With r2SCAN, we obtain for HfGe2 on GaAs(001) a specific interfacial energy of 0.0797 J/m2.
Calculations on RhGe on SiGe(001) with r2SCAN yield a specific interfacial energy of 0.918 J/m2.
Calculations on β′-TaRu(101) covered by hexagonal TaSi2(10-11) with r2SCAN+rVV10 yield a work of separation per unit area of 4.19 J/m2, a shortest nearest-neighbour distance across the interface of 2.37 Å and a contact potential across the interface of -0.127 eV.
With r2SCAN+rVV10, we obtain for cubic Si(100) covered by α-B6O(0001), coincidence cell 2 a work of separation per unit area of 3.31 J/m2, a shortest nearest-neighbour distance across the interface of 2.00 Å and an interface dipole Δ of 0.302 eV.
Calculations on tetragonal Si3Ge(112) [diamond structure (110)] covered by orthorhombic Sr2Nb2O7(010) with r2SCAN+rVV10 yield a work of separation per unit area of 1.32 J/m2, a shortest nearest-neighbour distance across the interface of 1.71 Å and an interface dipole Δ of -2.45 eV.
Calculations on cubic La2O3(110) covered by rhombohedral Sb(0001) with r2SCAN+rVV10 (remark: this method failed a lab check: work of separation) yield a work of separation per unit area of 0.488 J/m2.
With r2SCAN+rVV10 with HSE06 band edges, we obtain for WS2 monolayer on a Ca2N electrode (remark: this method failed a lab check: a barrier's change between two contacts, against spectra) an electron barrier height of 0.440 eV and a hole barrier height of 1.63 eV.
With r2SCAN+rVV10, we obtain for kesterite Cu2ZnSnS4(001) covered by cubic RbF(100), coincidence cell 2 a work of separation per unit area of 0.564 J/m2, a shortest nearest-neighbour distance across the interface of 1.95 Å and an interface dipole Δ of -2.20 eV.
Calculations on wurtz-stannite Cu2CdSiSe4(010) covered by chalcopyrite-type CuPN2(110) with r2SCAN+rVV10 yield a work of separation per unit area of 0.660 J/m2, a shortest nearest-neighbour distance across the interface of 1.95 Å and an interface dipole Δ of 0.620 eV.
Calculations on P4/mmm CoPt(101) on Fddd TiSi2(001) with r2SCAN+rVV10 yield a work of separation per unit area of 4.47 J/m2, a shortest nearest-neighbour distance across the interface of 2.38 Å and a contact potential across the interface of 1.35 eV.
With r2SCAN+rVV10 with HSE06's edges, we obtain for Zr2ZnIn3 [Cmmm] (partner: GaN(10-10), face: (1 3 1)) a Φ_Bn at the GaN(10−10) interface (r2SCAN+rVV10, HSE06 band edges) of 1.23 eV and a Schottky barrier E_F − E_V at the junction with GaN(10−10) (r2SCAN+rVV10, HSE06-corrected band edges) of 2.02 eV.
Calculations on cubic SiGe(110) covered by cubic MgSe(100), coincidence cell 2 with r2SCAN+rVV10 yield a work of separation per unit area of 0.475 J/m2, a shortest nearest-neighbour distance across the interface of 2.43 Å and an interface dipole Δ of -1.26 eV.